Calculated properties

gaseous ZrCpH3⁻, doublet, anion of: (cyclopentadienyl)trihydridozirconium / ωB97X-D3(BJ) / min ∠H-Zr-H 101 degrees / maximum H-Zr-H angle 107 degrees